{"formula": "orthorhombic GaAlB2P4", "sg": "Amm2, #38", "case": "-3% (001) biaxial strain", "xc": "DFT-PBEsol", "calculated band gap Eg [eV]": 0.15}
{"formula": "tetragonal CsRbMg2Sb2", "sg": "P4mm, #99", "xc": "PET-OMAD-S (machine-learned potential)", "volume [Å³/atom]": 34.2}
{"formula": "rhombohedral ordered Na0.8K0.2H", "sg": "R-3m, #166", "xc": "DFT-PBEsol", "elastic Debye temperature θD [K]": 445.4}
{"formula": "tetragonal Cr2Tl", "sg": "I4/mmm, #139", "xc": "PET-OMat-S (machine-learned potential)", "formation enthalpy [eV atom⁻¹]": 0.55}
{"formula": "hexagonal Hf4AuGaN2", "sg": "P-6m2, #187", "xc": "OFR2", "D(E) averaged from about 0.2 eV below to about 0.2 eV above EF [states/eV per atom]": 0.337}
{"formula": "orthorhombic NaLiPd3O4", "sg": "Imm2, #44", "xc": "hybrid DFT (HSE06)", "highest zone-center phonon frequency of the computed cell [cm^-1]": 636.0}
{"formula": "monoclinic Rb2K2Ag2AsP", "sg": "Pm, #6", "xc": "hybrid DFT (HSE06)", "formation enthalpy [eV atom⁻¹]": -0.39}
{"formula": "monoclinic ordered GeS0.5Te0.5", "sg": "Cm, #8", "case": "+1.5% biaxial strain in (100), no Poisson relaxation", "xc": "B3PW91", "calculated smallest direct gap [eV]": 1.362}
{"formula": "BaNi2Si2N", "sg": "I4/mmm", "xc": "PBEsol+DMFT", "calculated band gap Eg [eV]": 0.00}
{"formula": "orthorhombic Ti2InB2", "sg": "Cmmm, #65", "xc": "hybrid DFT (HSE06)", "D(E) averaged from about 0.2 eV below to about 0.2 eV above EF [states/eV per atom]": 0.299}
{"formula": "β-gallium sesquioxide", "sg": "C2/m, #12", "expt.": "band gap = 4.7 eV (β)", "xc": "r2SCAN+D4", "calculated band gap Eg [eV]": 3.10}
{"formula": "orthorhombic CdHg3S2Te2", "sg": "Amm2, #38", "xc": "DFT (LDA)", "lowest q = 0 optical phonon frequency ν_opt (minus sign if imaginary) [cm^-1]": 18.44}
{"formula": "tetragonal LaZrBi", "sg": "P4/nmm, #129", "xc": "hybrid DFT (HSE06)", "volume [Å³/atom]": 29.2}
{"formula": "tetragonal ZrVW2", "sg": "P4/mmm, #123", "xc": "DFT-PBEsol", "D(E) averaged from about 0.2 eV below to about 0.2 eV above EF [states/eV per atom]": 1.176, "⟨vF⟩ [10⁵ m/s]": 4.247, "modulus of rigidity (Hill average) [GPa]": 36.04, "VRH Young's modulus [GPa]": 102.1, "elastic stiffness c11 [GPa]": 267.3, "elastic stiffness c12 [GPa]": 202.3}
{"formula": "orthorhombic ordered Mg0.5Zn0.5O", "sg": "Pmmn, #59", "case": "+1.5% biaxial strain in (100), no Poisson relaxation", "xc": "DFT (r2SCAN)", "E(ε) − E(0) [meV atom⁻¹]": 5.399, "average in-plane stress (tensile positive) [GPa]": 6.032}
{"formula": "trigonal SiGe4C", "sg": "P3m1, #156", "case": "under 3 GPa pressure", "xc": "DFT (r2SCAN)", "volumetric strain [%]": -3.059}
{"formula": "ScIrRhSi2", "sg": "I-4m2", "xc": "SevenNet-l3i5 (machine-learned potential)", "remark": "without LO-TO splitting", "highest-frequency Γ mode without LO–TO splitting [cm^-1]": 486}
{"formula": "trigonal NbMoSeTe3", "sg": "P3m1, #156", "case": "+3% biaxial strain in (0001), no Poisson relaxation", "xc": "optB86b-vdW", "D(E) averaged from about 0.2 eV below to about 0.2 eV above EF [states/eV per atom]": 0.632}
{"formula": "tetragonal ScAg2GaS4", "sg": "I-4, #82", "xc": "hybrid DFT (HSE06)", "formation enthalpy [eV atom⁻¹]": -0.97}
{"formula": "B27 titanium monosilicide", "case": "under +3.38% shear between [100] and [010]", "xc": "DFT (LDA)", "D(E) averaged from about 0.2 eV below to about 0.2 eV above EF [states/eV per atom]": 0.319, "E(ε) − E(0) [meV atom⁻¹]": 8.414, "σ_shear [GPa]": 5.614}
{"formula": "CsLuSe2", "sg": "P63/mmc", "xc": "DFT-PBEsol", "lowest q = 0 optical phonon frequency ν_opt (minus sign if imaginary) [cm^-1]": 30.80, "average electronic part of the relative permittivity": 6.010, "n_avg (long-wavelength limit, mean over directions)": 2.451, "optical birefringence (extraordinary minus ordinary)": -0.189}
{"formula": "Hg2Zn4S3Se3", "sg": "P3m1", "case": "+1% uniaxial strain along [0001]", "xc": "hybrid DFT (HSE06)", "remark": "without LO-TO splitting", "highest-frequency Γ mode without LO–TO splitting [cm^-1]": 324}
{"formula": "orthorhombic K2Li2HfTe4", "sg": "C222, #21", "xc": "DFT-PBEsol", "lowest q = 0 optical phonon frequency ν_opt (minus sign if imaginary) [cm^-1]": 30.95, "average electronic part of the relative permittivity": 5.091, "n_avg (long-wavelength limit, mean over directions)": 2.256}
{"formula": "Cs2PbSb2", "sg": "Ibam", "xc": "DSH", "calculated band gap Eg [eV]": 1.19}
{"formula": "SnVTe4", "sg": "P-6m2", "xc": "PBEsol+SOC", "D(E) averaged from about 0.2 eV below to about 0.2 eV above EF [states/eV per atom]": 0.526, "maximum spin magnetic moment on a single atom [μB]": 1.011, "largest absolute orbital contribution to an atom's magnetic moment [μB]": 0.001}
{"formula": "NbInO2", "sg": "R-3m", "xc": "DFT-PBEsol", "calculated band gap Eg [eV]": 0.00}
{"formula": "tetragonal Ga4GeBi2Se", "sg": "I-42m, #121", "xc": "SevenNet-0 (machine-learned potential)", "elastic stiffness c44 [GPa]": 13.06, "ν (Hill average)": 0.349, "speed of sound (longitudinal, polycrystalline) [km/s]": 2.859, "transverse wave speed cT in a polycrystalline solid [km/s]": 1.376, "elastic Debye temperature θD [K]": 149.9}
{"formula": "monoclinic lutetium orthotantalate", "sg": "P2/c, #13", "case": "in the GaTaO4 lattice", "xc": "hybrid DFT (HSE06)", "calculated band gap Eg [eV]": 5.68}
{"formula": "trigonal Hg2Cd4SeTe5", "sg": "P3m1, #156", "xc": "hybrid DFT (HSE06)", "volume [Å³/atom]": 34.3}
{"formula": "monoclinic ordered In0.75Al0.25N", "sg": "Pm, #6", "xc": "hybrid DFT (HSE06)", "calculated smallest direct gap [eV]": 1.457}
{"formula": "monoclinic Sn3Se4", "sg": "C2/m, #12", "xc": "DFT (r2SCAN)", "D(E) averaged from about 0.2 eV below to about 0.2 eV above EF [states/eV per atom]": 0.383}
{"formula": "rhombohedral Ta3C2", "sg": "R-3m, #166", "xc": "DFT (r2SCAN)", "(ρλ)_c [10⁻¹⁶ Ω m²]": 9.073}